Computed values

Formula; System; Functional; Remark; aa component of the electronic dielectric tensor; bb component of the electronic dielectric tensor; c-axis electronic dielectric constant
TiO2 anatase; (101) film at -2% biaxial strain, space group C2/m, the ideal anatase cell's axes; PBEsol; the same calculation in PBEsol on the r2SCAN+rVV10 structure missed its lab check; 6.62; 7.03; 6.20